4H-SiC–a-Al0.6Be0.4O1.11N0.12 interface
functional: r2SCAN with hybrid band edges
remark: a learned potential made the glass
valence band offset (VBO, barrier for holes): 2.364 eV

gallium nitride–a-Si0.7Sr0.3O1.24N0.31 interface
functional: r2SCAN with hybrid band edges
remark: a learned potential made the glass
valence band offset (VBO, barrier for holes): 0.627 eV

TaW gate on a-Al2O3
functional: r2SCAN with HSE06 band edges
remark: a learned potential made the glass; doubtful
Schottky barrier to the valence band: 4.616 eV

largely disordered Ti3Pb gate on a-HfO2
functional: r2SCAN with HSE06 band edges
remark: a learned potential made the glass; doubtful
Schottky barrier to the valence band: 4.429 eV

crystalline Pd3Ni gate on a-Al2O3, with 4.5 O/nm² at the interface
functional: r2SCAN with HSE06 band edges
remark: a learned potential made the glass; doubtful
Schottky barrier to the valence band: 2.484 eV

crystalline HfZr gate on a-ZrO2, with 4.5 O/nm² at the interface
functional: r2SCAN with HSE06 band edges
remark: a learned potential made the glass; doubtful
Schottky barrier to the valence band: 4.266 eV

MgTl on amorphous ZrO2
functional: r2SCAN with HSE06 band edges
remark: a learned potential made the glass; doubtful
Schottky barrier to the valence band: 4.309 eV

largely disordered Zn3Mo gate on a-Al2O3, with 4.5 O/nm² at the interface
functional: r2SCAN with HSE06 band edges
remark: a learned potential made the glass; doubtful
Schottky barrier to the valence band: 3.628 eV

Fm-3m Pd(111) on R-3m Ge4As2Te7(0001)
functional: r2SCAN+rVV10 with HSE06 band edges
remark: this method failed a lab check: a barrier's change between two metals on one substrate
Schottky barrier to the valence band: -0.09 eV

crystalline Nb3MoN4 gate on a-HfO2
functional: r2SCAN with HSE06 band edges
remark: a learned potential made the glass; doubtful
Schottky barrier to the valence band: 4.175 eV

amorphous Si0.8Al0.2O1.9 on 4H-SiC
functional: r2SCAN with hybrid band edges
remark: a learned potential made the glass
valence band offset (VBO, barrier for holes): 3.29 eV

InSi3 on amorphous Al2O3
functional: r2SCAN with HSE06 band edges
remark: a learned potential made the glass; doubtful
Schottky barrier to the valence band: 4.243 eV

amorphous Sc0.6B0.4O1.5 on GaN
functional: r2SCAN with hybrid band edges
remark: a learned potential made the glass
valence band offset (VBO, barrier for holes): 0.981 eV

largely disordered PtSc gate on a-Al2O3, with 2 O/nm² at the interface
functional: r2SCAN with HSE06 band edges
remark: a learned potential made the glass; doubtful
Schottky barrier to the valence band: 4.856 eV

4H-SiC–a-Sc0.8Hf0.2O1.6 interface
functional: r2SCAN with hybrid band edges
remark: a learned potential made the glass
valence band offset (VBO, barrier for holes): 2.29 eV

HfZr gate on a-Al2O3
functional: r2SCAN with HSE06 band edges
remark: a learned potential made the glass; doubtful
Schottky barrier to the valence band: 4.675 eV

InSi on amorphous HfO2
functional: r2SCAN with HSE06 band edges
remark: a learned potential made the glass; doubtful
Schottky barrier to the valence band: 3.823 eV

crystalline V3Zr gate on a-HfO2, with 2 O/nm² at the interface
functional: r2SCAN with HSE06 band edges
remark: a learned potential made the glass; doubtful
Schottky barrier to the valence band: 4.406 eV

gallium nitride–a-Al0.9In0.1O1.5 interface
functional: r2SCAN with hybrid band edges
remark: a learned potential made the glass
valence band offset (VBO, barrier for holes): 1.543 eV

amorphous Al0.5Si0.5N1.17 on 4H-SiC
functional: r2SCAN with hybrid band edges
remark: a learned potential made the glass
valence band offset (VBO, barrier for holes): -0.016 eV

crystalline NbVN2 gate on a-ZrO2, with 2 O/nm² at the interface
functional: r2SCAN with HSE06 band edges
remark: a learned potential made the glass; doubtful
Schottky barrier to the valence band: 3.576 eV

tantalum(110)/palladium diselenide (001)
functional: r2SCAN+rVV10 with HSE06 band edges
remark: this method failed a lab check: a barrier's change between two metals on one substrate
Schottky barrier to the valence band: 0.21 eV

Ni3Mo gate on a-ZrO2
functional: r2SCAN with HSE06 band edges
remark: a learned potential made the glass; doubtful
Schottky barrier to the valence band: 3.533 eV

amorphous B0.6Ge0.4O1.7 on GaN
functional: r2SCAN with hybrid band edges
remark: a learned potential made the glass
valence band offset (VBO, barrier for holes): 2.598 eV

crystalline Mo3Zr gate on a-HfO2, with 4.5 O/nm² at the interface
functional: r2SCAN with HSE06 band edges
remark: a learned potential made the glass; doubtful
Schottky barrier to the valence band: 3.921 eV

crystalline AgW gate on a-Al2O3, with 4.5 O/nm² at the interface
functional: r2SCAN with HSE06 band edges
remark: a learned potential made the glass; doubtful
Schottky barrier to the valence band: 3.62 eV

crystalline Hf3ZrN4 gate on a-Al2O3
functional: r2SCAN with HSE06 band edges
remark: a learned potential made the glass; doubtful
Schottky barrier to the valence band: 2.888 eV

crystalline TaZr gate on a-Al2O3, with 2 O/nm² at the interface
functional: r2SCAN with HSE06 band edges
remark: a learned potential made the glass; doubtful
Schottky barrier to the valence band: 4.843 eV

magnesium gate on a-SiO2
functional: r2SCAN with HSE06 band edges
remark: a learned potential made the glass; doubtful
Schottky barrier to the valence band: 5.874 eV

Ga3Ni gate on a-SiO2
functional: r2SCAN with HSE06 band edges
remark: a learned potential made the glass; doubtful
Schottky barrier to the valence band: 4.996 eV

niobium(100)/lead sulfide (100)
functional: r2SCAN+rVV10 with HSE06 band edges
remark: this method failed a lab check: a barrier's change between two metals on one substrate
Schottky barrier to the valence band: 0.36 eV

amorphous Ba2Nd2O5 on 4H-SiC
functional: r2SCAN with hybrid band edges
remark: a learned potential made the glass; 4f levels left out
valence band offset (VBO, barrier for holes): 1.154 eV